According to DFT (r2SCAN), NdNiGe3 in Cmmm has a bulk resistivity at room temperature of 31.1 μΩ·cm.